ordered NiGe₀.₅Si₀.₅ [#11]; DFT-PBE; density of states at the Fermi level 0.269 states/eV per atom
NV [#186], (0001) biaxial strain, ε∥ = +1.5%, ε⊥ = 0; DFT-PBE; density of states at the Fermi level 0.535 states/eV per atom; mean Fermi velocity 2.183 10⁵ m/s; energy relative to the unstrained cell 6.312 meV/atom; mean in-plane stress, positive in tension 6.127 GPa
Ge₂PbSi [#156], (0001) biaxial strain, ε = -1.5%; DFT-r2SCAN; density of states at the Fermi level 0.214 states/eV per atom
C₂SiW [#156], (0001) biaxial strain, ε∥ = -3.6%, ε⊥ = 0; DFT-r2SCAN; density of states at the Fermi level 0.290 states/eV per atom; mean Fermi velocity 4.524 10⁵ m/s
S₄Se₂Ti₃ [#164]; DFT-r2SCAN; density of states at the Fermi level 0.122 states/eV per atom
EuN₂Y [#187], under 5 GPa; DFT-PBEsol; density of states at the Fermi level 0.947 states/eV per atom; mean Fermi velocity 1.349 10⁵ m/s; spin polarisation near the Fermi level 100 %; largest spin moment on one atom 5.984 μB
IrNiPt₂Si₄ [#6]; DFT-r2SCAN; density of states at the Fermi level 0.228 states/eV per atom
ordered Sn₀.₈₇₅Ge₀.₁₂₅ [#215]; TPSS; density of states at the Fermi level 0.085 states/eV per atom
AgPd₅Sn₂ [#25], under 2.5 GPa; DFT (LDA); density of states at the Fermi level 0.404 states/eV per atom
TiBiFe2O6 [R3]; r²SCAN+rVV10 (remark: not the ground state); density of states at the Fermi level 0.525 states/eV per atom; spin polarisation near the Fermi level -100 %; largest spin moment on one atom 3.917 μB
VSSe [P-3m1]; PBE+D3(BJ); density of states at the Fermi level 0.262 states/eV per atom; spin polarisation near the Fermi level -29.36 %; largest spin moment on one atom 0.774 μB
TlBPAs [R3m]; DFT-PBEsol; density of states at the Fermi level 0.162 states/eV per atom; mean Fermi velocity 5.916 10⁵ m/s
AsBrMn₂ [#156], with the lattice vectors of Mn₂PBr; optB88-vdW; density of states at the Fermi level 0.472 states/eV per atom; mean Fermi velocity 1.561 10⁵ m/s; largest spin moment on one atom 3.520 μB
Bi₂HfSb₄Sr [#123], under 1 GPa; DFT-PBE (remark: doubtful: the k-mesh, or the interpolation on it, may be too coarse); density of states at the Fermi level 0.720 states/eV per atom
CoNi₂Si₆ [#71]; DFT (LDA); density of states at the Fermi level 0.141 states/eV per atom
Ba₂CuS₃ [#174], with the lattice vectors of Ba₂CuSe₃; DFT-PBEsol; density of states at the Fermi level 0.511 states/eV per atom; spin polarisation near the Fermi level -76.23 %; largest spin moment on one atom 0.328 μB
LaN [#225], with the lattice vectors of InN; WC; density of states at the Fermi level 0.423 states/eV per atom; mean Fermi velocity 7.025 10⁵ m/s
Ge₂Pd₃PtSi₂ [#6]; DFT-r2SCAN; density of states at the Fermi level 0.219 states/eV per atom
CaAu5 [F-43m]; DFT-PBE (remark: doubtful: the k-mesh, or the interpolation on it, may be too coarse); density of states at the Fermi level 0.309 states/eV per atom
PtNiSi [P63/mmc], at 7.5 GPa; DFT-PBE; density of states at the Fermi level 0.583 states/eV per atom
CGePbSi [#160]; WC; density of states at the Fermi level 0.092 states/eV per atom
CuMgSe₂ [#156], +3% shear, axes [112̄0] and [0001]; DFT-PBE; density of states at the Fermi level 0.608 states/eV per atom; mean Fermi velocity 3.207 10⁵ m/s; energy relative to the unstrained cell 0.492 meV/atom; shear stress 0.221 GPa
ordered Ba₀.₅Sr₀.₅WO₃ [#123]; DFT-PBEsol; density of states at the Fermi level 0.316 states/eV per atom
Hf3CoNi2P3 [Amm2]; LDA (VWN); density of states at the Fermi level 0.572 states/eV per atom
MoN [#194]; DFT-PBE; density of states at the Fermi level 0.364 states/eV per atom
CoNiSi [F-43m]; DFT-PBE; density of states at the Fermi level 1.799 states/eV per atom; mean Fermi velocity 1.639 10⁵ m/s; spin polarisation near the Fermi level -68.99 %; largest spin moment on one atom 1.246 μB
theta-NTa, (0001) biaxial strain, ε = +2.4%; DFT-PBEsol; density of states at the Fermi level 0.036 states/eV per atom; energy relative to the unstrained cell 30.07 meV/atom; mean in-plane stress, positive in tension 18.09 GPa
Al₂NiTa [#119]; SCAN; density of states at the Fermi level 0.722 states/eV per atom; mean Fermi velocity 3.535 10⁵ m/s
HfN [#187]; DFT-PBEsol; density of states at the Fermi level 0.862 states/eV per atom; mean Fermi velocity 3.238 10⁵ m/s
AlLa₂MnO₆ [#123]; DFT (LDA); density of states at the Fermi level 0.312 states/eV per atom; spin polarisation near the Fermi level -63.61 %; largest spin moment on one atom 1.986 μB
Bi₂S₃Sb [#164], under 1.5 GPa; DFT (LDA) (remark: doubtful); density of states at the Fermi level 0.503 states/eV per atom
Ga₂Ge₂Te₅ [#164]; rVV10; density of states at the Fermi level 0.436 states/eV per atom